First-principles data

formula	space group	functional	result
LaAcCuO4	I4mm, no. 107	r2SCAN	electron density of states mass 3.6 m_e; effective density of conduction states at 300 K 1.7e+20 per cm³; distance to the next conduction band of its spin 2.58 eV; hole mass 1.7 m_e; hole density of states mass 3.9 m_e; effective density of valence states at 300 K 1.9e+20 per cm³
Cu2TeBr6	R-3, no. 148	r2SCAN+rVV10	electron density of states mass 1.8 m_e; effective density of conduction states at 300 K 6.1e+19 per cm³; distance to the next conduction band 0.18 eV; hole mass 4.1 m_e; hole density of states mass 13 m_e; effective density of valence states at 300 K 1.2e+21 per cm³